DFT results

MACE-MPA-0 (machine-learned potential) gives TiN [P-6m2] (remark: without LO-TO splitting) a highest optical phonon frequency at Γ of 439 cm^-1.